Calculated properties

Formula  Space group  Functional  Result
BaPt2Se3  P4_12_12  r2SCAN+rVV10  distance to the next valence band 0.00 eV
CaPd5  P6/mmm  r²SCAN  shear modulus 52.4 GPa; Young's modulus 138 GPa; Poisson ratio 0.32; density 8.85 g/cm³; hydrostatic bulk modulus 128 GPa; universal anisotropy index 0.09